Computed values

We ran HSE06-D3//r²SCAN+rVV10 on H2Se on α-cristobalite SiO2(101) with 2.4 trimethylsiloxy and 2.4 OH groups per nm² (coverage 0.61 per nm², intact) (remark: not checked against measurements; one of several forms of this termination) and found that its adsorption energy (negative if bound) is -0.51 eV.
When the Cl-transfer step from adsorbed SiHCl to the Mo(321) surface, SiHCl* → SiH* + Cl* is calculated with RPBE//rev-vdW-DF2, the activation barrier from the adsorbed reactant is 0.20 eV.
When an O atom (bonded to 1 In and 2 Ga; 3.65 Å from the defect) at interstitial H (charge +1; as a hydroxyl; nearest metals Ga at 2.5 Å, In at 2.7 Å, Ga at 2.8 Å, In at 3.1 Å and Ga at 3.2 Å) in amorphous multicomponent oxide with In, Ga and Zn cations in a mole ratio of 1:4:1 is calculated with HSE06 on r²SCAN geometries (remark: such values missed their lab check; a learned potential made the glass), the quadrupole coupling C_Q of ¹⁷O is 2.71 MHz.
When amorphous In-Sn oxide (In:Sn = 5:1) is calculated with DFT-HSE06 (remark: a learned potential made the glass; not checked against measurements; this method's gaps are too narrow, to judge by measurements on In-Ga-Zn oxides; larger cells give narrower gaps), the calculated gap with tail states is 1.90 eV.
We ran r²SCAN+rVV10 on one CH4 molecule in phosphosilicate glass with one P to eight Si (modelled as Si32P4O74) (at one cell's lowest site, centred 3.19 Å from the nearest atom of the undisturbed glass, closest contact H to O 2.63 Å, at rest) (remark: the glass is a bond-switching model) and found that its harmonic wavenumber of the guest with the glass held still (7th highest mode) is 1310 cm-1, its harmonic wavenumber of the guest with the glass held still (8th highest mode) is 1310 cm-1, its harmonic wavenumber of the guest with the glass held still (9th highest mode) is 1300 cm-1, its harmonic wavenumber of the guest with the glass held still (10th highest mode) is 200 cm-1, its harmonic wavenumber of the guest with the glass held still (11th highest mode) is 150 cm-1 and its harmonic wavenumber of the guest with the glass held still (12th highest mode) is 110 cm-1.
We ran r²SCAN+rVV10//rev-vdW-DF2 on the reaction TaCp(CO)4(g) + 2 SiH4(g) → TaSi2(s) + 5/2 C2H2(g) + 4 CO(g) + 4 H2(g) (remark: this method missed its lab check, putting depositions too far uphill) and found that its electronic reaction energy is 7.93 eV, its reaction free energy with each gas at 1 bar (200 °C) is 2.42 eV, its reaction free energy with each gas at 1 bar (300 °C) is 1.39 eV and its reaction free energy with each gas at 1 bar (400 °C) is 0.35 eV.
We ran PBE0-D3(BJ) on gaseous CoF2 and found that its dipole moment is 0.00 D, its HOMO energy is -8.89 eV, its calculated HOMO-LUMO gap is 4.93 eV, its zero-point energy is 10.2 kJ/mol and its standard entropy at 298 K is 261 J/(mol K).
When individual Co atom on free-standing graphene with a pore-6 defect (six atoms of one ring removed), its 6 edge atoms each decorated with a single F (where it lands) is calculated with r²SCAN+rVV10 (remark: this method missed its lab check), the distance from the sheet's mid-plane is 1.60 Å.
When the reactant complex of the gas-phase ligand exchange Al(CH3CH(CH3)O)(CH3)2 + AlH3 → AlH(CH3CH(CH3)O)(CH3) + AlH2(CH3) (singlet) is calculated with r²SCAN-D4//ωB97X-D3(BJ) (remark: not checked against measurements), the enthalpy at 298 K relative to the separated reactants is -198.4 kJ/mol.
When a short-circuited NiAl(110)/wurtzite AlN(0001)/NiAl(110) capacitor (8 cation planes thick, CsCl-type NiAl strained to fit the film, abrupt single-domain model) is calculated with r²SCAN+rVV10 (remark: the same calculation in HSE06 missed its lab check; the electrode is strained by up to 6.0%), the electron barrier (interface that the polarization points away from) is 2.31 eV, the electron barrier (interface that the polarization points toward) is 2.78 eV, the hole barrier (interface that the polarization points away from) is 2.64 eV and the hole barrier (interface that the polarization points toward) is 2.16 eV.
We ran harmonic transition-state theory on RPBE//rev-vdW-DF2 on the transfer of one hydrogen atom from CH3OH* to the surface, leaving CH2OH*, on Ru(0001) initially covered with 1.3 EtCp groups/nm² (1.59 nm² cell) (remark: any barrier to entering the layer is left out) and found that its log10 of the reaction probability per collision from the gas (300 °C, if the layer doesn't block it) is -12.3.
When an unsupported (100) slab of rutile TiO2 (space group P42/mnm) containing 6 cation layers (at +2% biaxial strain, bare) is calculated with one-shot HSE06 on r²SCAN+rVV10 orbitals and geometries (remark: not checked against measurements; the k-mesh can miss a band edge), the ionisation energy (mean of both faces) is 8.51 eV.